{"compound": "TiMoSe2Te2", "space_group": "P-6m2, #187", "method": "LDA", "atomic volume [A^3/atom]": 22.4}